Simulation summary

| Crystal | Space group | System | lab value | Functional | Formation energy [eV atom⁻¹] |
|---|---|---|---|---|---|
| thorium monocarbide (ThC) | Cmcm, No. 63 | - | ThC (Fm-3m): formation enthalpy = -29.6 kcal/mol (single crystal, 298 K) | r2SCAN | -0.22 |
| Zr2SnS6 | P63/mmc, No. 194 | - | - | r2SCAN+rVV10 | -1.25 |
| Bi3RhZrIr3O14 | R-3m, No. 166 | - | - | r2SCAN | -1.41 |
| Mg2WSe5 | P2, No. 3 | - | - | r2SCAN+rVV10 | -0.91 |
| thulium pyrogermanate (Tm2Ge2O7) | Fd-3m, No. 227 | - | - | r2SCAN | -2.90 |
| La3O4 | P63/mmc, No. 194 | - | - | r2SCAN | -3.48 |
| NiSnTe3 | P63/mmc | - | - | r2SCAN+rVV10 | -0.11 |
| Lu2NiO4 | Pbam, No. 55 | - | - | r2SCAN+U | -3.03 |
| Ga5BiP4 | Pca21 | - | - | r2SCAN+rVV10 | -0.37 |
| MnTaO4 | I41md | - | - | r2SCAN | -2.67 |
| La2In3N5 | Cm | - | - | r2SCAN | -0.57 |
| KYGe2 | Cmcm, No. 63 | spin-unpolarized | - | r2SCAN | -0.51 |